Within HSE, chlorine substituting for sulfur (3-fold site) in a sheet of zirconium trisulfide (4.17% Cl-doped) (remark: doubtful: the k-mesh, or the interpolation on it, may be too coarse) is found to have a work function of 5.93 eV.
Antimony substituting for sulfur (site 1 of 3) in hexagonal gallium(III) sulfide (P6<sub>1</sub>, #169) (sublattice concentration 1/18) was studied in GAM (remark: doubtful: it includes the strain energy of another functional's geometry), where its substitutional energy equals 2.18 eV.
Within HSEsol, the (010) face of Sc<sub>6</sub>SiSe<sub>3</sub>S<sub>2</sub> (C2/m, #12) (t<sub>film</sub> = 16.8 Å) is found to have a DOS near E<sub>F</sub> (about ±0.2 eV) of 0.409 states/eV per atom.
Within DFT-LDA, Pu<sub>4</sub>BiSb<sub>3</sub> (Pm-3m, #221) is found to have a magnetic moment of 2.51 μB/atom.
Antimony substituting for sulfur (next to 1 Hg and 3 Zn) in Cd<sub>2</sub>HgZn<sub>3</sub>S<sub>6</sub> (P3m1, #156) (sublattice concentration 1/18) was studied in RS-DDH (remark: doubtful: the k-mesh, or the interpolation on it, may be too coarse), where its calculated largest E<sub>g</sub> near the Fermi energy equals 1.232 eV.
The (11-20) face of HgBiAs (P3m1, #156) (t<sub>film</sub> = 8.2 Å) was studied in HSE, where its calculated electronic band gap equals 1.12 eV.
Within MVS, a neutral molybdenum-on-tin antisite defect (9-fold site) in MoSn<sub>5</sub> (I4/mcm, #140) (periodic cell with 24 atoms) is found to have a DOS near E<sub>F</sub> (about ±0.4 eV) of 0.375 states/eV per atom.
Within HSEsol, BaTiNiP<sub>2</sub> (I-4m2, #119) is found to have a calculated largest E<sub>g</sub> near the Fermi energy of 0.300 eV and a calculated E<sub>LUMO</sub> − E<sub>HOMO</sub> of 0.300 eV.
Within r²SCAN, neutral interstitial scandium in ScPd<sub>5</sub>Si (P4/mmm, #123) (periodic cell with 28 atoms) is found to have a DOS near E<sub>F</sub> (about ±0.4 eV) of 0.173 states/eV per atom.
Within DFT-LDA, phosphorus substituting for arsenic in BaInAs (Pnma, #62) (12.5% P-doped) is found to have a DOS near E<sub>F</sub> (about ±0.4 eV) of 0.223 states/eV per atom.
The (010) face of SrCu<sub>2</sub>In<sub>5</sub> (C2/m, #12) (t<sub>film</sub> = 7.8 Å) was studied in HSE, where its work function equals 3.99 eV.
Within GGA-PBEsol, the (110) surface of TiVC (I-42d) (4.8 Å film) is found to have a work function of 3.05 eV.
The neutral copper interstitial in La<sub>2</sub>PoH<sub>4</sub> (R-3m, #166) (periodic cell with 49 atoms) was studied in r²SCAN, where its maximum displacement of a host atom from its unrelaxed position equals 0.204 Å.
ScRhCuSi<sub>2</sub> (I-4m2, #119) was studied in PET-OMAD-S (machine-learned potential), where its bulk modulus equals 145 GPa.
Within HSE, a neutral Te vacancy (6-fold site) in In2HgTe2 (P-1) (30-atom cell, from the pure elements) (remark: doubtful: it includes the strain energy of another functional's geometry) is found to have an E<sub>form</sub> of 1.27 eV.
Within GGA-PBEsol, the (11-20) face of CoCu<sub>3</sub>Al<sub>6</sub> (P3m1, #156) (t<sub>film</sub> = 8.1 Å) is found to have a DOS near E<sub>F</sub> (about ±0.2 eV) of 0.341 states/eV per atom.
A (010)-oriented slab of V<sub>3</sub>W<sub>3</sub>Cr<sub>2</sub> (approximately 8 Å in thickness, {110}-oriented in the parent tetragonal frame, tantalum in place of the outermost vanadium) was studied in HSE12s, where its work function equals 4.98 eV.
The (110) face of elpasolite Rb<sub>2</sub>NaCrF<sub>6</sub> (t<sub>film</sub> = 5.9 Å) was studied in r²SCAN, where its magnetic moment equals 0.30 μB/atom.
Co<sub>2</sub>PtSi<sub>2</sub> (P4/mbm, #127) was studied in GGA-PBEsol (remark: without LO-TO splitting), where its maximum zone-center phonon frequency (no LO-TO splitting) equals 422 cm-1.
Antimony substituting for sulfur (next to 1 Be and 3 Zn) in BeCdZn<sub>2</sub>S<sub>4</sub> (R3m, #160) (sublattice concentration 1/16) was studied in GGA-PBEsol (remark: doubtful: the moment doesn't fit the electron count, so bands are partly filled on this k-mesh), where its total magnetization of the cell equals 0.556 μ_B and its maximum spin magnetic moment on a single atom equals 0.103 μ_B.
Within MS-PBEl, a two-dimensional structure of In<sub>3</sub>Ga<sub>3</sub>S<sub>2</sub>Te<sub>4</sub> (Cm, #8) (1L) is found to have an EA of 3.84 eV.
Within r²SCAN, the (010) face of Sr<sub>2</sub>ZnGa<sub>2</sub> (C2/m, #12) (t<sub>film</sub> = 4.7 Å) is found to have a DOS near E<sub>F</sub> (about ±0.2 eV) of 0.582 states/eV per atom.
Within r²SCAN, tungsten substituting for molybdenum in MgMoIr<sub>2</sub> (P4/mmm, #123) (sublattice concentration 1/8) is found to have a DOS near E<sub>F</sub> (about ±0.4 eV) of 0.530 states/eV per atom.
W<sub>2</sub>Mo<sub>13</sub> (P-1, #2) was studied in vdW-DF3-opt2, where its DOS near E<sub>F</sub> (about ±0.4 eV) equals 0.633 states/eV per atom.